* orthorhombic Ca2InN (space group Cmcm): r2SCAN meta-GGA transport spin polarization (negative if minority spins dominate) 0.0 %, minimum plasma frequency over all directions 0.54 eV, ħω_p (largest principal component) 3.95 eV, resistivity × mean free path (ρλ) 33.5 10⁻¹⁶ Ω m², ρλ along the best axis 17.2 10⁻¹⁶ Ω m², (ρλ)_max (worst axis) 486.4 10⁻¹⁶ Ω m²